* hydroxylated α-Al₂O₃(0001) surface with 15.3 bridging OH groups per nm², Al atom (in C4H10AlO3; bonded to 2 C and O, and to 2 O of the surface) of the adsorbed product of the step O-AlEt2* + O3 → O-AlEt(CH2CH2-OOOH)* (earlier: AlEt3 monomer binds at O-H and loses Et as C2H6), surface coverage 0.73 nm⁻²: HSE06 ΔSCF on r²SCAN+rVV10 geometries (remark: its lab check passed, but had no case like this; the product may have lower forms) Al 2p3/2 relative binding energy (substrate line set to zero) -0.26 eV